| Compound | Symmetry | Method | Remark | Magnetization M [Bohr magnetons per atom] |
|---|---|---|---|---|
| AlTeBr | Pca2₁ | r²SCAN+rVV10 | - | 0.00 |
| Cu3In2Ga | P6/mmm | PBEsol | - | 0.00 |
| HfNiP | Pnma | r2SCAN | - | 0.00 |
| AgSnBSe₄ | Pc | r²SCAN+rVV10 | - | 0.00 |
| AgLuSe₂ | P2₁2₁2₁ | r2SCAN | - | 0.00 |
| TaIO₅ | Pma2 | r2SCAN | - | 0.00 |
| CsRbPdC₂ | P3m1 | r²SCAN+rVV10 | - | 0.00 |
| BaTiSi2O7 | P4bm | r2SCAN | - | 0.00 |
| AgScCr₂O₈·2H₂O | P1̄ | r²SCAN+rVV10 | - | 0.00 |
| Li₈SrPt | Fm3̄m | r2SCAN | - | 0.00 |
| Zr₂PtZn | Fm3̄m | r2SCAN | - | 0.00 |
| Cu₃I₂Cl | Imm2 | r²SCAN+D4 | - | 0.00 |
| Ti₅Tc₂Zn | P4/mmm | r2SCAN | - | 0.00 |
| elpasolite Rb₂NaYF₆ | - | HSE06 | - | 0.00 |
| ThPtGa | P-62m | r2SCAN | - | 0.00 |
| K₄O(O₂) | C2/m | r²SCAN+rVV10 | - | 0.00 |
| K₂HBr₅ | P2/m | r²SCAN+rVV10 | - | 0.00 |
| Cs2Bi2ZrO6 | R-3 | r2SCAN | - | 0.00 |
| Zr₃I₂Br₄ | Cm | vdW-DF-cx | - | 0.00 |
| LiGeBr3 | P63 | r²SCAN+rVV10 | - | 0.00 |
| BaNb₂V₂O₁₀ | R3̄m | r2SCAN | the magnetic order is undecided | 0.13 |
| ReMnB₄ | P6̄m2 | r2SCAN | - | 0.00 |
| AuBrCl₂ | C2/m | rev-vdW-DF2 | - | 0.00 |
| AuHgPb | F4̄3m | r2SCAN | - | 0.00 |
| Pb3V2O8 | C2/c | r²SCAN+rVV10 | - | 0.00 |
| Na₇(HPO₄)₂(PO₄) | Pc | r2SCAN | - | 0.00 |
| HfTiO4 | Cmm2 | r2SCAN | - | 0.00 |
| Ra₂TiO₄ | P2₁/c | r2SCAN | - | 0.00 |
| LiNiAlSi | F4̄3m | r2SCAN | - | 0.00 |
| Nb₃Ru₅ | Cmmm | PBE | - | 0.00 |
| Na2Ti2As2O | I4/mmm | r²SCAN+rVV10 | - | 0.00 |
| MgAg4Cd3 | R-3m | PBEsol | - | 0.00 |